DFT results

A Zn atom (bonded to 4 O at 1.91 to 2.12 Å) in non-crystalline InGaZnO4 formed by cooling at 3 kelvin per picosecond (pristine, quenched model 7) was studied in LAK on r2SCAN geometries (remark: such values missed their lab check; a learned potential made the glass; the sign means little, as η is near 1), where its quadrupole coupling C_Q of ⁶⁷Zn equals 23.1 MHz.
Within r2SCAN, a Zn atom (bonded to 4 O at 1.93 to 2.10 Å) in amorphous In-Zn oxide (In:Zn = 1:3) (defect-free, quenched sample 4) (remark: such values missed their lab check; a learned potential made the glass) is found to have a quadrupole coupling C_Q of ⁶⁷Zn of -21.1 MHz and a field-gradient asymmetry η of 0.71.